Computed values

InBN2 (#156) by DFT-PBEsol -> formation energy 0.05 eV/atom
SrSnTi2O6 (#121) by DFT-PBEsol -> formation energy -2.81 eV/atom
MgCdCu2O4 (#99) by rev-vdW-DF2 -> formation energy -1.10 eV/atom
As4Sb2STe8 (C2/m) by r²SCAN+rVV10 -> formation energy -0.03 eV/atom
In2Ga2Al3P7 (I-4m2) by DFT-PBEsol -> formation energy -0.41 eV/atom
Ag2PtSn (#216) by MACE-MPA-0 (machine-learned potential) -> formation energy -0.14 eV/atom
TiIr2NiSi4 (#6) by PET-OMat-S (machine-learned potential) -> formation energy -0.40 eV/atom
InAlN2 (#123) by DFT-PBEsol -> formation energy -0.36 eV/atom
NaGdSi2O6 (#2) by PBE+U -> formation energy -3.31 eV/atom
NbRu2Ti (#225) by SevenNet-0 (machine-learned potential) -> formation energy -0.49 eV/atom
AuGaSeTe (#156) by DFT-PBEsol -> formation energy -0.15 eV/atom
MgSnSTe (#123) by MACE-MPA-0 (machine-learned potential) -> formation energy -0.62 eV/atom
TaSnS2Se2 (P3m1) by PET-OMat-S (machine-learned potential) (remark: doubtful: it includes the strain energy of another functional's geometry) -> formation energy -0.44 eV/atom
Ca2ZrHfO6 (P4/mmm) by DFT-PBE -> formation energy -3.21 eV/atom
B5P3As2 (#160) by SCAN -> formation energy -0.32 eV/atom
HfTi2MoN4 (P3m1) by PET-MAD-S 1.6 (machine-learned potential) -> formation energy -1.51 eV/atom
Rh2AuAg (P2/m) by revPBE -> formation energy 0.23 eV/atom
Ta2NbN3 (#187) by DFT-PBEsol -> formation energy -1.16 eV/atom
LiAu (#10) by SCAN (remark: doubtful: it includes the strain energy of another functional's geometry) -> formation energy -0.56 eV/atom
InGa2AsSb2 (#119) by DFT-r2SCAN (remark: doubtful: it includes the strain energy of another functional's geometry) -> formation energy -0.25 eV/atom
Sr2ZrTiS6 (P-3m1) by DFT-PBE -> formation energy -1.63 eV/atom
Mo3RuPt2Si3 (#156) by DFT-PBE -> formation energy -0.14 eV/atom
TaN (#194) by PET-OMAD-S (machine-learned potential) -> formation energy -1.28 eV/atom [experimental value: TaN (phase not stated): formation enthalpy -58.2 kcal/mol (298 K)]
TiZrS2Se2 (#156) by PET-OMat-S+D3(BJ) (machine-learned potential) -> formation energy -1.36 eV/atom
NaS (#225) by PET-OMat-S (machine-learned potential) -> formation energy -0.34 eV/atom [experimental value: Na2S2 (P-62m): formation enthalpy -397 kJ/mol (298 K)]
Mg2SiO4 (#164) by TPSS (remark: doubtful: it includes the strain energy of another functional's geometry) -> formation energy -2.86 eV/atom [experimental value: Mg2SiO4 (forsterite, Pnma): formation enthalpy -2173 kJ/mol (298.15 K)]
Hf3Mo2N5 (#71) by PW91 (remark: doubtful: it includes the strain energy of another functional's geometry) -> formation energy -1.19 eV/atom
Y2Sc3AlN6 (#156) by DFT-PBEsol -> formation energy -1.80 eV/atom
MoZrSe4, atomically thin sheet by DFT-PBE -> formation energy -0.85 eV/atom
In2SbAs (Ima2) by PBE+D3(BJ) (remark: doubtful: it includes the strain energy of another functional's geometry) -> formation energy -0.08 eV/atom
Tm2Co7B3 (P6/mmm) by DFT-PBE -> formation energy -0.43 eV/atom
Ge2SbScTe5 (P3m1) by DFT (LDA) -> formation energy -0.41 eV/atom